| Formula | Space group | Case | Theory | Remark | Electron effective mass m* [m0] |
|---|---|---|---|---|---|
| triclinic scandium thiophosphate | P1̄, #2 | two-dimensional crystal, 1-layer slab | HISS | - | 0.97 |
| trigonal AlSiO₃ | P3̄1m, #162 | - | GGA-PBEsol | - | 1.18 |
| monoclinic Cd₂MgZn₃O₆ | Cm, #8 | - | SCAN+rVV10 | - | 0.18 |
| MgY2Te4 | C2/m | - | r²SCAN | doubtful | 0.49 |
| orthorhombic ordered Rb₀.₇₅K₀.₂₅Na₀.₅Li₀.₅Te | Fmm2, #42 | - | r²SCAN | - | 0.25 |
| LaSbO4 | C2/c | - | PBEsol+D3(BJ) | - | 0.43 |
| Li2BaGeO4 | I-42m | - | r²SCAN+D3(BJ)-ATM | - | 0.47 |
| monoclinic Fr₂Zn₂Te₃ | C2/m, #12 | - | r²SCAN+D3(BJ) | - | 0.36 |
| rhombohedral MgBi₂Te₄ | R3̄m, #166 | two-dimensional crystal, 2 layers thick | HISS | doubtful | 0.12 |
| monoclinic LaInZnTe₂Se | Pm, #6 | - | HSE06 | - | 0.28 |
| ZnCdHg2S3Se | Pm | - | mBEEF | - | 0.09 |
| monoclinic Bi₂OS₂ | C2/m, #12 | two-dimensional crystal, 2 layers thick | r²SCAN+rVV10 | - | 1.02 |